Simulation summary

Compound  Space group  Case  Functional  Remark  ¹⁷O hyperfine coupling (A_xx + A_yy + A_zz)/3 [MHz]  Anisotropic part b of the ¹⁷O hyperfine interaction (A∥ = a_iso + 2b) [MHz]
HfO2  Pca21  La on Hf's site, charge 0, spin 1/2, about C1 symmetry, nucleus: O with 1 O at 2.08 Å and 4 Hf at 2.19 to 2.32 Å, 2.08 Å from the atom with the most spin  r2SCAN on HSE06 geometries  a lower, rearranged state exists; the electron may be partly the host's own; in a test radical the isotropic part was over 25% off the all-electron value  -83.7  -61.3